{"compound": "Ni₂RhSb (nickel rhodium antimonide)", "space_group": "No. 123", "method": "DFT (r2SCAN)", "mean atomic volume [Å³/atom]": 13}
{"compound": "Pd₁₂Sn₃Si (palladium tin silicide)", "space_group": "No. 123", "method": "DFT (r2SCAN)", "shortest Pd–Pd distance [Å]": 2.69, "minimum palladium–silicon bond distance d_min [Å]": 2.69, "minimum palladium–tin bond distance d_min [Å]": 2.81}